formula, lab value, theory, remark, result
Im-3m Nb(110) on P41212 MgAs4(100), -, r2SCAN+rVV10 with HSE06 band edges, this method failed a lab check: a barrier's change between two metals on one substrate, n-type SBH 0.811 eV; p-type SBH 0.592 eV
WSi₂(110)/MgTiO₃(0001), -, r2SCAN+rVV10, -, shortest nearest-neighbour distance across the interface 2.63 Å; interfacial dipole energy 1.11 eV
I41/amd YSi2(103) on P63/mmc GaSe(0001), -, r2SCAN+rVV10, -, shortest nearest-neighbour distance across the interface 3.03 Å; interfacial dipole energy 0.258 eV
Nb₃Al electrode on a-ZrO₂, -, r2SCAN, a learned potential made the glass; this method failed a lab check: effective work function on HfO₂, effective work function (EWF) 3.77 eV
a-ErYO₃ gate dielectric on GaN, -, dielectric-dependent PBE0, a learned potential made the glass; 4f levels left out, theoretical insulator bandgap E_g 5.42 eV
Fd-3m Si(100) on C2/m Ga2O3(100), "the interface of Si with Ga2O3 (amorphous): valence band offset = 3.5 eV (Si's edge is the higher, amorphous Ga2O3, by PLD, XPS Kraut method), conduction band offset = 0.2 eV (Ga2O3's edge is the higher, amorphous Ga2O3, by PLD, XPS Kraut method)", r2SCAN+rVV10 with HSE06 band edges, -, VBO (Si − Ga₂O₃) 3.35 eV; CBO (Si − Ga₂O₃) 0.294 eV
"P63/mmc InGaO3(0001) on I4/mmm Na2HgO2(001), fit 2", -, r2SCAN+rVV10 with HSE06 band edges, -, VBO (InGaO₃ − Na₂HgO₂) -2.97 eV; CBO (InGaO₃ − Na₂HgO₂) -2.46 eV
monolayer LaOCl stacked on monolayer ZrSe₂, -, HSE06 with r2SCAN's spin-orbit shift, -, theoretical band gap of ZrSe₂ 1.08 eV; theoretical band gap of LaOCl 5.90 eV
TiSi₂(010) (Cmcm)/CaAgAs(10-10), -, r2SCAN+rVV10, -, shortest nearest-neighbour distance across the interface 2.46 Å; interfacial dipole energy 0.340 eV
CrB(010) on an AlSb(100) substrate, -, r2SCAN+rVV10 with HSE06 band edges, this method failed a lab check: a barrier's change between two metals on one substrate, n-type SBH 0.849 eV; p-type SBH 0.706 eV
InAs/MgSe on InAs0.625P0.375(110), -, HSE06 with spin–orbit coupling, -, VBO (InAs − MgSe) 1.86 eV; theoretical band gap of InAs 0.347 eV; theoretical band gap of MgSe 3.39 eV
Fm-3m LaMg3(110) on Fm-3m TaN(100), -, r2SCAN+rVV10, -, interface separation energy 2.14 J/m²; shortest nearest-neighbour distance across the interface 2.16 Å; V_CPD 0.688 eV
MgF₂(110)/BaO(100), -, r2SCAN+rVV10 with HSE06 band edges, -, VBO (MgF₂ − BaO) -5.62 eV; CBO (MgF₂ − BaO) 0.787 eV
MgPSe₃(0001)/CuInSe₂(101), -, r2SCAN+rVV10, -, interface separation energy 0.179 J/m²; shortest nearest-neighbour distance across the interface 3.39 Å; interfacial dipole energy -0.0381 eV
Y on AlAs(001), -, r2SCAN, -, interfacial energy σ -2.19 J/m²
Al₄C₃(0001)/CaO(100), -, r2SCAN+rVV10, -, interface separation energy 0.747 J/m²; shortest nearest-neighbour distance across the interface 1.96 Å; interfacial dipole energy 1.34 eV
Ti(10-11)/Zn₂SnO₄(101) [spinel (111)], -, r2SCAN+rVV10, this method failed a lab check: work of separation, interface separation energy 3.13 J/m²
Fm-3m Na2O(110) on Fd-3m MgSc2S4(110), -, r2SCAN+rVV10 with HSE06 band edges, -, VBO (Na₂O − MgSc₂S₄) 1.60 eV; CBO (Na₂O − MgSc₂S₄) 2.59 eV
cubic CdSe(111)A/Ge₂Sb₂Te₅(0001), -, r2SCAN+rVV10 with HSE06 band edges, -, VBO (CdSe − Ge₂Sb₂Te₅) -0.403 eV; CBO (CdSe − Ge₂Sb₂Te₅) 0.654 eV
CaS(100)/WS₂(0001), -, r2SCAN+rVV10, -, interface separation energy 0.339 J/m²; shortest nearest-neighbour distance across the interface 3.48 Å; interfacial dipole energy -0.0147 eV
monolayer LaOI stacked on monolayer PbFI, -, r2SCAN+rVV10 with HSE06 band edges, -, CBO (LaOI − PbFI) 1.71 eV
"NaF(100)/cubic GaN(110), coincidence cell 2", -, r2SCAN+rVV10, -, interface separation energy 0.484 J/m²; shortest nearest-neighbour distance across the interface 1.97 Å; interfacial dipole energy -1.64 eV
"δ-NbN(100)/NaScO₂(10-14), coincidence cell 2", -, r2SCAN+rVV10, -, shortest nearest-neighbour distance across the interface 2.46 Å; interfacial dipole energy 0.940 eV
CaH₂(100)/SrNiF₆(10-10), -, r2SCAN+rVV10, -, interface separation energy 2.70 J/m²; shortest nearest-neighbour distance across the interface 2.22 Å; interfacial dipole energy -1.85 eV
CaSnF₆(01-12)/Xe(111), -, r2SCAN+rVV10 with HSE06 band edges, -, VBO (CaSnF₆ − Xe) -3.47 eV; CBO (CaSnF₆ − Xe) -2.47 eV
NaYS₂(0001)/YPO₄(100), -, r2SCAN+rVV10 with HSE06 band edges, -, VBO (NaYS₂ − YPO₄) 4.33 eV; CBO (NaYS₂ − YPO₄) -0.355 eV
Fm-3m NbN(100) on P4/nmm PrOCl(001), -, r2SCAN+rVV10, this method failed a lab check: work of separation, interface separation energy 0.400 J/m²
Pm-3m MgAu(111) on P63/mmc Ti(0001), -, r2SCAN+rVV10, -, interface separation energy 3.22 J/m²; shortest nearest-neighbour distance across the interface 2.62 Å; V_CPD -0.302 eV
bcc W(110)/InAs(110), -, r2SCAN+rVV10, -, shortest nearest-neighbour distance across the interface 2.51 Å; interfacial dipole energy 1.02 eV
LiBr(110)/CuGaS₂(110), -, r2SCAN+rVV10 with HSE06 band edges, -, VBO (LiBr − CuGaS₂) -2.14 eV; CBO (LiBr − CuGaS₂) 1.81 eV
NaCl(110)–RuAl(110) interface, -, r2SCAN+rVV10, this method failed a lab check: a work of adhesion's change between two substrates, work of interfacial separation per unit area 0.530 J/m²; W_ad (capped at 2γ_metal) 0.530 J/m²; wetting angle θ 144 degrees
"BiGaO₃–KNbO₃ heterointerface, strained to KTaO₃ (001)", -, a dielectric-dependent hybrid with spin–orbit coupling, this method failed a lab check: barrier for electrons, CBO (KNbO₃ − BiGaO₃) -0.693 eV